DFT results

[PW91] wurtzite MgSe (P63mc), (11-20) surface, 4.2 Å film (remark: doubtful: it includes the strain energy of another functional's geometry): surface formation energy = 0.43 J m⁻²